Simulation summary

When CCHCHCHC* + O* -> CCHCHCC* + OH* on Ru (10-15) is calculated with rev-vdW-DF2, the d(C–H) at the transition state for the bond being cleaved is 1.55 angstrom, the forming H-O bond distance at the TS is 1.22 angstrom, the imaginary frequency of the transition state (magnitude, rigid slab) is 1697 cm-1, the net Bader charge on the adsorbate in the activated complex is -1.87 e and the ZPE correction to Ea,fwd is -0.16 eV.
When an O atom (bonded to 3 In and 1 Zn; 3.59 Å from the defect) at an O vacancy (charge +2; the missing O was bonded to 3 In and 1 Zn; nearest metals In at 2.3 Å, In at 2.3 Å, Zn at 2.6 Å, In at 2.6 Å and In at 3.7 Å) in amorphous In-Ga-Zn oxide (In:Ga:Zn = 5:1:3) is calculated with LAK on r2SCAN geometries (remark: such values missed their lab check; a learned potential made the glass), the ¹⁷O NMR quadrupolar coupling parameter C_Q is -2.51 MHz.
When an adatom of I on free-standing monolayer h-BN is calculated with rev-vdW-DF2, the stable charge state at midgap Fermi level is -1 e.
We ran DD-RSH-CAM on Zr on Y's site in rhombohedral YOF (space group R-3m) (remark: this method missed its lab check on levels) and found that its 0–0 transition energy for hole capture starting from charge state 0 is 6.77 eV, its relaxation energy E_rel (hole capture, initial charge 0) is 1.54 eV, its mean energy of the phonons coupled to hole capture by a centre of charge 0 is 67 meV, its lower bound on the Huang–Rhys factor S for hole capture in charge state 0 is 23.0, its classical barrier height Eb for nonradiative h⁺ capture at q = 0 is 4.44 eV and its luminescence peak if a centre of charge 0 captures a hole radiatively is 5.23 eV.
When a Ga atom (bonded to 5 O; 3.43 Å from the defect) at an O vacancy holding one H (charge -1; as H on metal; the missing O was bonded to 3 Ga; nearest metals Ga at 1.7 Å, Ga at 1.8 Å, Ga at 2.5 Å, Ga at 3.0 Å and Ga at 3.7 Å) in amorphous Ga2O3 is calculated with r2SCAN (remark: not checked against measurements; a learned potential made the glass; metals trap two of the electrons, and in HSE06 such forms are almost never as stable as charge +1; without the cell's charged background, about 0.2 eV higher per unit of positive charge; with the core hole its sign may differ), the Ga 1s binding energy shift without final-state effects, relative to the Ga average in the defect-free film is -0.11 eV and the initial-state Ga 1s core-level shift (CLS) from the same atom's binding energy in the pristine structure is 0.00 eV.
When scandium and tantalum co-doped HfO2, monoclinic P21/c polymorph, 3.12% and 3.12% of cation sites respectively (unstressed, disorder represented by a single Hf30ScTaO64 quasirandom cell) is calculated with r2SCAN (remark: not checked against measurements), the one third of the trace of the optical dielectric tensor is 4.58.
When dissociative attachment (e + SO → S⁻ + O, gas phase) is calculated with PBE0-D3(BJ)//ωB97X-D3(BJ) (remark: not checked against measurements), the thermodynamic threshold energy at 0 K is 3.34 eV.
We ran B2GP-PLYP-D3(BJ)//ωB97X-D3(BJ) on the gas-phase ion-pair formation e⁻ + Rh(MeCp)(CO)2 → Rh(MeCp)(CO)⁻ + CO⁺ + e⁻ (remark: not checked against measurements) and found that its thermodynamic threshold energy at 0 K is 14.97 eV.
We ran B2GP-PLYP-D3(BJ)//ωB97X-D3(BJ) on the gas-phase dissociative ionization e⁻ + GaMeI → GaMe⁺ + I + 2 e⁻ (remark: not checked against measurements) and found that its thermodynamic threshold energy at 0 K is 9.54 eV.
When CHNCH adsorbed on Al/Co-terminated CoAl(110) is calculated with r2SCAN+rVV10//rev-vdW-DF2 (remark: the same calculation in rev-vdW-DF2 missed its lab check; the slab's lower magnetic state isn't used), the E_f [CH4(g)/NH3(g)/H2(g) reference] is 3.39 eV.
We ran r2SCAN on antipolar orthorhombic (Pbca) Hf0.5Zr0.5O2 (clamped to the polar phase's (001) plane at -3% biaxial strain, in its own lowest orientation, one quasi-random Hf16Zr16O64 cell) (remark: not checked against measurements) and found that its short lattice constant of the pseudocubic cell is 4.899 angstrom, its bpc (apc ≤ bpc ≤ cpc) is 5.109 angstrom and its longest edge of the pseudocubic cell is 5.292 angstrom.
We ran HSE06 on r2SCAN geometries on an O atom (bonded to 3 In; 2.71 Å from the defect) at an O vacancy (charge 0; the missing O was bonded to 4 In; nearest metals In at 1.9 Å, In at 2.1 Å, In at 2.3 Å, In at 3.0 Å and Ga at 3.2 Å) in amorphous In-Ga-O with In:Ga = 3:1 (remark: such values missed their lab check; a learned potential made the glass; it may ionize in a larger cell) and found that its ¹⁷O NMR quadrupolar coupling parameter C_Q is 5.09 MHz.
We ran LAK on r2SCAN geometries on a Ga atom (bonded to 4 O; 3.66 Å from the defect) at an O vacancy holding one H (charge -1; as H on metal; the missing O was bonded to 2 Ga and 1 Zn; nearest metals Ga at 1.2 Å, Ga at 1.8 Å, Zn at 2.5 Å, Ga at 3.3 Å and Ga at 3.3 Å) in amorphous Ga-Zn oxide (Ga:Zn = 5:1) (remark: such values missed their lab check; a learned potential made the glass; metals trap two of the electrons, and in HSE06 such forms are almost never as stable as charge +1) and found that its NQCC C_Q for Ga-71 is 15.9 MHz.
When a rearranged model of F-containing a-Al2O3 with HF adsorbed at an areal density of 5.4 nm⁻² (1.11 nm^2 surface supercell) is calculated with r2SCAN+rVV10 (remark: a rebuilt layer, which a real surface needn't reach; from a provisional projection; one patch of a glass that a learned potential made), the mean ICOHP per H–O bond, added H with 1 O neighbours is -8.85 eV and the avg. H-O bond order from ICOBI, added H on 1 O is 0.72.
We ran r2SCAN+rVV10 on one Kr atom in amorphous SiO2 of ordinary density, built by bond switching (at one cell's bottleneck, in a ring of 8 Si and 8 O atoms, centred 2.04 Å from the nearest atom of the undisturbed glass, closest contact Kr to O 2.70 Å) (remark: the glass is a bond-switching model) and found that its distance covered in the barrier-crossing hop is 6.1 angstrom, its max net atomic shift over the hop (glass atoms only) is 0.1 angstrom, its barrier height of that single hop above the higher of its two minima, at coarser numerical settings is 1.89 eV and its energy barrier for that single jump from its lower-energy side at coarser settings is 1.91 eV.
When GaN (P63mc) at a doping level of 2.7×10²¹ cm⁻³ (6.25% substitution of N by S) (periodic charge-neutral doping, pristine r2SCAN lattice constants, SOC not included) is calculated with HSE06 on r2SCAN geometries (remark: not checked against measurements), the calculated undoped host band gap is 3.199 eV.
When Ti substituting for Ga in hexagonal gallium(III) nitride (charge 0, spin 1/2, about Cs symmetry, nucleus: Ti with 4 N at 1.99 to 2.04 Å, part of the defect and with the most spin) is calculated with DD-PBE0 on HSE06 geometries (remark: not checked against measurements), the ⁴⁷Ti QCC is 44.0 MHz.
When the initial uptake of MoO2Cl2 after the inhibitor acetylacetone (enol) (100 Pa; a layer with a one-molecule gap in each cell wherever it stays) on bare W(110) versus amorphous HfO2 with 6.7 OH per nm² (precursor at 10 Pa) is calculated with transition-state theory on optB88-vdW//r2SCAN+rVV10 (no better than guessing on published processes) (remark: r2SCAN+rVV10 missed its lab check on sticking probabilities; first steps on ideal surfaces, not a film's selectivity; one patch of a glass that a learned potential made; this approach missed its lab check on selectivity; uptake on HfO2 is rough; uptake on W(110) may be too high), the log10 of the ratio of the uptake rate on W(110) to that on HfO2 at 250 °C is 0.0.
We ran LDA on the polar Pca2₁ phase of HfO2 with 6.25 cat.% Gd and compensating vacancies on 1.56% of O sites (one Hf30Gd2O63 quasi-random supercell as a single-domain (111) film, equibiaxial strain of -3%, Voigt axes set with 1 on the long axis and 3 on the polarization vector counted from the fluorite structure) (remark: not checked against measurements) and found that its elastic stiffness C11 is 450 GPa, its elastic stiffness C22 is 414 GPa, its elastic stiffness C33 is 389 GPa, its elastic stiffness C23 is 148 GPa, its elastic stiffness C13 is 169 GPa and its elastic stiffness C12 is 204 GPa.
We ran HSE06 on r2SCAN geometries on an O atom (bonded to 4 In; 2.65 Å from the defect) at interstitial H (charge -1; as a hydroxyl; nearest metals Ga at 2.4 Å, In at 2.4 Å, Zn at 2.6 Å, In at 2.8 Å and In at 3.1 Å) in amorphous oxide with a metal composition of In:Ga:Zn = 10:1:1 (remark: such values missed their lab check; a learned potential made the glass; metals trap two of the electrons, and in HSE06 such forms are almost never as stable as charge +1; includes a lasting rearrangement of the glass) and found that its ¹⁷O NMR quadrupolar coupling parameter C_Q is -3.26 MHz.
When a surface Si atom (bonded to 3 Si, and to N of the adsorbate; 0.5 Å below the adsorbate-free surface's top heavy atom) beside intact adsorbed NH3 on clean Si(100)-p(2×2) with buckled dimers (adsorption density 0.85 nm⁻²) is calculated with r2SCAN ΔSCF on r2SCAN+rVV10 geometries, the binding energy Eb of the silicon 2p3/2 level with respect to the vacuum level of the surface without adsorbates (calibrated to one measured line) is 105.07 eV, the Si 2p3/2 relative binding energy (substrate line set to zero) is 0.83 eV, the Si 2p3/2 BE shift from the substrate line (initial-state part only) is 0.65 eV and the Si 2p3/2 core-level shift from the substrate line (final-state part only) is 0.18 eV.
When an O vacancy holding one H in amorphous In-Zn oxide (In:Zn = 2:1) (mean over 3 sites with 2 In + 2 Zn around the site, Fermi level at the conduction band minimum, against ½O2 and ½H2) is calculated with HSE06 (remark: a learned potential made the glass; not checked against measurements), the E_f (q = +1) is 2.61 eV.
When the gas-phase reaction Ru(dmbd)(CO)2 + cyclo[NHSiH2NHSiH2] → RuH(cyclo[NSiH2NHSiH2])(dmbd)(CO)2 (second reactant: a molecular model of a silazane ring of two Si; surface modeled: silicon nitride; dmbd: 2,3-dimethylbutadiene) is calculated with transition-state theory with Eckart tunneling on PBE0-D3(BJ)//ωB97X-D3(BJ) (remark: not checked against measurements; the pair has a much lower bound form, so the molecule may stay on the site instead; a structure keeps a stray imaginary mode; part of the path wasn't followed, so the barrier may be higher), the log10 rate constant (cm3 molecule-1 s-1, 100 °C, high-P limit) is -23.9, the log10 rate constant (cm3 molecule-1 s-1, 200 °C, high-P limit) is -22.2, the log10 rate constant (cm3 molecule-1 s-1, 300 °C, high-P limit) is -21.0 and the log10 rate constant (cm3 molecule-1 s-1, 400 °C, high-P limit) is -20.2.
We ran r2SCAN + T-matrix and Boltzmann transport on La on In's site in ZnInGaO4 (space group R3m) (ordered model, neutral, averaged over directions) (remark: this method missed its lab check; the real, disordered material conducts heat much less well) and found that its critical defect concentration for a 10% drop in κL at 300 K is 8.7e+19 cm^-3.
We ran r2SCAN+rVV10 on an N dangling bond (backed by two Si) near the interface of Si3N4 on the polar faces of Al0.25Ga0.75N (3.3 Å into the amorphous Si3N4 from interface 2, the N face, (000-1), of Al0.25Ga0.75N against Si3N4, total charge 0, reaction: N• + H2 → N-H + H) (remark: one path at one site in one model; the released atom ends up bonded, not free; more than one step, with one saddle converged; not checked against measurements) and found that its backward barrier is 1.69 eV.
When an isolated neutral Ni–Re atom pair (lowest-energy state found, with respect to the isolated atoms) is calculated with scalar-relativistic r2SCAN (remark: not checked against measurements), the two-body interaction energy at 0.8 Å separation is 404.4 eV and the two-body interaction energy at 0.9 Å separation is 234.0 eV.
We ran ωB97M(2)//PBE0-D3(BJ) on the gas-phase reaction Al(NH2)(NMe2)2 → Al(NMe2)2 + NH2 (remark: not checked against measurements) and found that its bond dissociation enthalpy, ΔH_298 is 449.2 kJ mol⁻¹.
When an In atom (with a share of the trapped electrons; neighbours O at 2.10, 2.16 and 2.19 Å; nearest metal In at 2.85 Å; 3.41 Å from the defect) at interstitial H (charge -1; as a hydroxyl; nearest metals In at 2.7 Å, In at 2.8 Å, In at 2.9 Å, In at 3.0 Å and In at 3.1 Å) in amorphous In2O3 is calculated with r2SCAN ΔSCF (remark: not checked against measurements; a learned potential made the glass; it may ionize in a larger cell; metals trap two of the electrons, and in HSE06 such forms are almost never as stable as charge +1; without the cell's charged background, about 0.2 eV higher per unit of positive charge), the core-electron binding energy shift ΔCEBE of In 3d from the In mean in the defect-free film is -0.18 eV.
We ran rev-vdW-DF2 on Ti_i (within the layer) in free-standing single-layer InSe (remark: such values missed their lab check) and found that its double donor level (2+/+) above Ev is -0.13 eV, its double donor level (2+/+) below Ec is 1.60 eV and its (+2/+1) charge transition level relative to the vacuum level is -6.29 eV.
When α-tungsten monoboride (space group #141) is calculated with rev-vdW-DF2, the energy of a Cmcm polymorph relative to this structure is 0.013 eV atom⁻¹.
When the reaction Si (adatom) + Ga (top layer) → Si (top layer) + Ga (adatom) (an adatom's exchange into the top layer) on clean GaN (10-10) (periodic surface cell, 1.32 nm²) is calculated with transition-state theory on RPBE//r2SCAN+rVV10 (remark: not checked against measurements), the log10 of the rate coefficient for crossing the barrier, in s⁻¹, at 700 °C is 7.5, the log10 of the rate coefficient for crossing the barrier, in s⁻¹, at 900 °C is 8.2 and the log10 of the rate coefficient for crossing the barrier, in s⁻¹, at 1100 °C is 8.8.
When CHCHC adsorbed on Ir(111) precovered with 3.9 O per nm² (1.03 nm² cell) is calculated with optB88-vdW//rev-vdW-DF2 (remark: the same calculation in rev-vdW-DF2 missed its lab check on clean surfaces), the formation energy w.r.t. CH4(g) + H2(g) is 3.50 eV and the adsorption energy difference from the bare surface (positive if weaker) is 0.44 eV.